At the MACE-MPA-0 (machine-learned potential) level, Sc4CTeS [No. 74] shows a V/N of 23 Å3/atom.
At the GGA-PBEsol level, a bismuth-for-nickel substitution (BiNi) in H2NiC2N4 [No. 58] (on 1 of 4 sublattice sites) shows a total spin moment m_s of the cell of 5 μB and a maximum atom-resolved spin moment of 1.368 μB.
At the SevenNet-0 (machine-learned potential) level, MgNbCo2 [No. 225] shows a minimum optical phonon frequency ω_min at the Γ point (imaginary modes negative) of 111.9 cm^-1.
According to mTASK, the (110) surface of ScCoPtGa [F-43m] (8.7 Å film) has a density of states N(E) averaged over approximately E_F ± 0.2 eV of 0.293 states/eV per atom, a spin polarization near the Fermi level of -0.19 % and a maximum atom-resolved spin moment of 1.757 μB.